Computed values

Q: What does r2SCAN+rVV10//rev-vdW-DF2 give for CH3OH adsorbed on Ir(211) precovered with 1.6 hfac per nm² (1.82 nm² cell, hfac: hexafluoroacetylacetonate) (remark: the same calculation in rev-vdW-DF2 missed its lab check on clean surfaces; the clean surface's cell may differ in width)?
A: The change in adsorption energy from the clean surface (positive if weaker) is -0.44 eV.

Q: What does rev-vdW-DF2 give for atomic H adsorbed on Ni/Si-terminated NiSi(111) precovered with 1.9 acac per nm² (1.54 nm² cell, acac: acetylacetonate) (remark: this method missed its lab check on clean surfaces; the clean surface's cell may differ in width)?
A: The change in adsorption energy from the clean surface (positive if weaker) is 0.03 eV.

Task: estimate the r2SCAN+rVV10//rev-vdW-DF2 result for atomic H adsorbed on Ru(0001) precovered with 2.5 CN per nm² (1.59 nm² cell) (remark: the same calculation in rev-vdW-DF2 missed its lab check on clean surfaces; the clean surface's cell may differ in width).
Answer: change in adsorption energy from the clean surface (positive if weaker) 0.04 eV

Task: estimate the optB88-vdW//rev-vdW-DF2 result for atomic H on Si-precovered Rh(111) (15.9 Si/nm²) (surface cell area 1.57 nm²) (remark: the same calculation in rev-vdW-DF2 missed its lab check on clean surfaces; the clean surface's cell may differ in width).
Answer: change in adsorption energy from the clean surface (positive if weaker) 0.44 eV